Computed values

| formula | symmetry | system | theory | ionisation energy [eV] |
|---|---|---|---|---|
| orthorhombic InAl4P3As2 | Imm2 | (100) face, 8.0 Å thick | r2SCAN | 5.64 |